Simulation summary

OH-terminated hexagonal La2O3(0001) at a coverage of 10.0 OH nm⁻², reaction MoCl5 → MoCl4* + Cl* at a full inhibitor layer of aniline (bound by aniline + OH* → C6H6N* + H2O; 3.3 per nm²), 1.20 nm² cell, gas at 10 Pa; transition-state theory on HSE06-D3(BJ)//r2SCAN+rVV10 (remark: not checked against measurements; a higher saddle may lie on the way; an unconfirmed saddle; other bonds change too; the adsorbed precursor is ionized, so this holds only at about one per cell; the inhibitors move aside, over an unknown barrier; the slab has a lower form; the surface has many forms, and lower ones may exist; with estimated vibrations); log10 of the rate constant from the adsorbed state in s⁻¹ at 400 °C 6.8
2×1 reconstruction of Si(100) with one NH2 and one H coadsorbed on each dimer and NH2 at the same end of every dimer in a row, reaction [C4H9S]* + MoCl5 → Cl* + [C4H9S]MoCl4 at a full inhibitor layer of butanethiol (bound by BuSH + NH2* → C4H9S* + NH3; 3.4 per nm²), less one molecule per cell,, 1.18 nm² cell, gas at 10 Pa; transition-state theory on rev-vdW-DF2//r2SCAN+rVV10 (remark: not checked against measurements; an unconfirmed saddle; with estimated vibrations); log10 of the rate constant from the adsorbed state in s⁻¹ at 400 °C 5.7